r²SCAN predicts that a C dangling bond (backed by three Si) with added H near the interface of SiO2 on the polar faces of 4H-SiC (model 3) (0.9 Å into the 4H-SiC from interface 2, the C face, (000-1), of 4H-SiC against SiO2) (remark: one site in one model; a lower structure may be missing; the same calculation in HSE06 missed its lab check) has a binding energy (positive if bound) relative to interstitial H 5.0 Å into the 4H-SiC, Fermi level at the VBM of 4H-SiC of 2.98 eV, a ΔE_b (positive if bound) with respect to H_i 5.0 Å deep in the 4H-SiC, E_F at midgap(4H-SiC) of 4.28 eV and an energy to release H into an interstitial site 5.0 Å into 4H-SiC, Fermi level at the 4H-SiC conduction-band minimum of 2.06 eV.